When a Si•(Si₂O) dangling bond near the SiO2/Si0.75Ge0.25(001) interface with the Si0.75Ge0.25 held to the Si in-plane lattice (0.7 Å into the Si0.75Ge0.25 from interface 2, total charge 0, reaction: Si• + H2 → Si-H + H) is calculated with RPBE + transition-state theory with a kT/h prefactor (remark: one path at one site in one model; the released atom ends up bonded, not free; the same calculation in HSE06 missed its lab check), the log10 of the zero-point-corrected forward rate per second (at 125 °C) is 10.0, the log10 of the zero-point-corrected forward rate per second (at 400 °C) is 11.4, the log10 of the zero-point-corrected reverse rate per second (at 125 °C) is 9.5 and the log10 of the zero-point-corrected reverse rate per second (at 400 °C) is 11.1. When Al_C in 3C-silicon carbide (with the pure elements as reservoirs) is calculated with DFT-HSE06 (remark: not checked against measurements), the formation energy with Fermi level at valence band top (charge 0) is 7.69 eV and the formation energy with Fermi level at valence band top (charge -1) is 9.48 eV. We ran PBEsol on r²SCAN geometries on an Al atom inserted into amorphous Ti42C17N41 (relaxed from the largest voids, mean over sites) (remark: not checked against measurements; a learned potential made the glass) and found that its solution energy (against bulk Al) is -1.20 eV. We ran r²SCAN-D4//PBE0-D3(BJ) on the gas-phase reaction Al(NiPr2)3 → Al(NHiPr)(NiPr2)2 + propene (remark: not checked against measurements) and found that its reaction enthalpy at 298 K is 33.2 kJ/mol. When the gas-phase reaction SiH2(NHtBu)2 + NH3 → SiH(NH2)(NHtBu)2 + H2 is calculated with PBE0-D3(BJ) (remark: not checked against measurements; the barrier from the reactants' complex may be much higher), the activation enthalpy at 298 K (one step, from separated reactants) is 120.3 kJ/mol and the activation entropy at 298 K and 1 bar (one step, from separated reactants) is -166 J/(mol K). When SiClI* dissociation to SiI* + Cl* on Si-terminated IrSi(011) (cell axes ordered b < a < c) is calculated with harmonic transition-state theory on rev-vdW-DF2 (remark: this method missed its lab check on barriers; an adsorbate has partly split), the log10 of the backward rate constant in s⁻¹ (300 °C, per site at unit coverages) is 8.6. When wurtzite Al0.75Sc0.25N with Zn on 8.33% of the cation sites and O on 8.33% of the anion sites (stress-free, one quasi-random Al32Sc12Zn4N44O4 cell) is calculated with DFT-PBEsol (remark: not checked against measurements), the lattice constant a is 3.232 Å and the lattice constant c is 5.011 Å. When Ni_In in bixbyite indium(III) oxide (space group Ia-3) (in its lowest form at each charge) is calculated with DFT-r2SCAN (remark: the supercell may bias an open shell's anisotropy; not checked against measurements), the lowest principal value of the elastic dipole (positive if it expands the crystal) (charge 0) is -13.2 eV, the middle principal value of the elastic dipole (positive if it expands the crystal) (charge 0) is -9.8 eV and the highest principal value of the elastic dipole (positive if it expands the crystal) (charge 0) is -7.7 eV. We ran r²SCAN-D4//ωB97X-D3(BJ) on the gas-phase dissociative electron attachment e⁻ + TaCl4(acac) → TaCl4 + acac⁻ (acac: acetylacetonato) (remark: not checked against measurements) and found that its thermochemical threshold energy at 0 K is 1.69 eV. We ran PBE0-D3(BJ) on the gas-phase reaction Te(tBu)Cl → TeCl + tBu and found that its Te-C distance to the leaving ligand in the reactant is 2.180 Å, its total Wiberg-Mayer bond order to the leaving ligand is 0.89, its relaxed force constant of the bond that breaks is 168 N/m, its Bader charge on the leaving ligand in the reactant is -0.10 e and its electronic dissociation energy to unrelaxed fragments is 253 kJ/mol. When carbon atoms inserted at random interstitial positions in tungsten (W) (space group Im-3m) (3.0 per 100 lattice sites) is calculated with DFT-PBEsol, the density is 19.4 g/cm³ and the volume change from the perfect crystal with as many sites (uncertain by 0.5 points or more) is 1.6 %. When an O atom (bonded to 3 In at 2.11 to 2.19 Å) in amorphous In-Ga-Zn-O (In:Ga:Zn = 5:1:3) (defect-free, quenched sample 3) is calculated with LAK on r²SCAN geometries (remark: such values missed their lab check; a learned potential made the glass; the sign means little, as η is near 1), the quadrupole coupling C_Q of ¹⁷O is 2.79 MHz. We ran r²SCAN+rVV10 on polar orthorhombic (Pca21) HfO2 with Zr on 25% of the cation sites (stress-free, one quasi-random Hf24Zr8O64 cell, uniform polarization reversal with the polar and spacer layers swapping roles) (remark: this method missed its lab check; another path to the same state is lower; real films switch at far lower fields) and found that its intrinsic coercive field from the path's steepest slope (forward) is 17.4 MV/cm and its intrinsic coercive field from the path's steepest slope (backward) is 17.3 MV/cm. When tungsten carbide (WC) (space group P-6m2) (WC-type structure, in tension along [10-10], other stresses relaxed) is calculated with DFT-r2SCAN, the transverse strain (along [-12-10], at 1% tensile strain) is -0.3 %, the transverse strain (along [-12-10], at 2.5% tensile strain) is -0.6 %, the transverse strain (along [-12-10], at 5% tensile strain) is -1.2 %, the transverse strain (along [-12-10], at 7.5% tensile strain) is -1.7 %, the transverse strain (along [-12-10], at 10% tensile strain) is -2.0 % and the transverse strain (along [-12-10], at 12.5% tensile strain) is -2.3 %. When the gas-phase reaction VEt4 → VEt3 + Et is calculated with a collision-limit estimate on r²SCAN-D4//PBE0-D3(BJ) (remark: not checked against measurements), the log10 of an upper bound on the high-pressure rate constant in s⁻¹ (200 °C) is -1.3, the log10 of an upper bound on the high-pressure rate constant in s⁻¹ (300 °C) is 2.4 and the log10 of an upper bound on the high-pressure rate constant in s⁻¹ (400 °C) is 5.0. We ran DFT-HSE06 on interstitial hydrogen near the interface between HfO2 and Si(001) (0.3 Å into the Si from interface 1, the upper (001) face of Si against HfO2, bonded to 1 O at charge +1, bonded to 2 Hf at charge -1) (remark: one site in one model; this method missed its lab check) and found that its isotropic Si-29 hyperfine coupling of the atom with the most spin (charge state 0) is -112.1 MHz.